Computed values

ZrCu3 [P63/mmc], (0001) surface, 8.4 Å film; r²SCAN+SOC; density of states N(E) averaged over approximately E_F ± 0.2 eV: 0.751 states/eV per atom